Calculated properties

Task: estimate the r2SCAN result for Sc6AuGa5 (Cmmm).
Answer: occupation n_4p per Ga atom 2.5 and Ga 4p-band center vs. EF (occupied states) -2.66 eV

Task: estimate the r2SCAN result for Ag4HgSi2S7 (Cc).
Answer: occupation n_4d per Ag atom 9.9, DOS-weighted average of E − E_VBM over occupied Ag 4d states -3.05 eV, occupation n_5d per Hg atom 9.9, DOS-weighted average of E − E_VBM over occupied Hg 5d states -6.90 eV, occupation n_3p per Si atom 2.2 and occupation n_3p per S atom 4.8

Task: estimate the r2SCAN result for Pd14CuBi (Amm2).
Answer: density of states at the Fermi energy 1.15 per eV per atom

Task: estimate the r2SCAN+rVV10 result for neptunium-237 Mössbauer spectra of Cs2Sr2NpS6 (C2/m).
Answer: Np isomer shift relative to NpAl2 -35 mm/s